Computed values

Compound  Symmetry  Case  Theory  Remark  Result
cadmium tin phosphide chalcopyrite  -  -  PET-MAD-S 1.6 (machine-learned potential)  -  G_Hill 26.21 GPa; VRH-averaged elastic modulus E 68.82 GPa; elastic constant C11 83.21 GPa; elastic constant C12 50.83 GPa; elastic constant C13 50.82 GPa; elastic constant C33 80.22 GPa
Y2RhSi2  -  (100)-oriented film, approximately 13 Å thick, indexed in the unit cell of the ordered structure  N12  -  N(E) within ~0.2 eV of E_F 0.678 states/eV per atom
tetragonal Ca4AsBiO  #107  -  r2SCAN  -  a 4.611 angstrom; lattice parameter c 16.36 angstrom
trigonal Mg3Pb3P2TeO14  #150  Ti_P center, on 1 of 4 sublattice sites  r2SCAN  -  total spin moment per cell 1 μ_B; maximum site-projected spin moment 0.185 μ_B
monoclinic Ba2SrCaSeS3  #6  -  PBEsol  -  ΔH_f -2.12 eV atom⁻¹
orthorhombic Au2ZnAl2  #59  (010) slab, slab thickness = 8.7 Å  PET-OMat-S (machine-learned potential)  -  surface energy 0.84 J m-2
hexagonal Zn3SeTe2  #186  (10-10) slab, slab thickness = 10.9 Å  r2SCAN  -  surface energy 0.27 J m-2
cubic Sc2RuNi  #225  (110) slab, slab thickness = 4.4 Å  r2SCAN+rVV10  doubtful  N(E) within ~0.2 eV of E_F 0.589 states/eV per atom